Simulation summary

Compound & Case & Functional & Remark & Adsorption energy for molecular (undissociated) adsorption, negative if favorable [eV] \\
\hline
bare W(110) & bis(ethylcyclopentadienyl)ruthenium adsorbed on a full inhibitor layer of butanal (bound by butanal → C4H7O* + ½ H2; 4.0 per nm²), 1.48 nm² cell & r2SCAN+rVV10 & not checked against measurements & -0.68 \\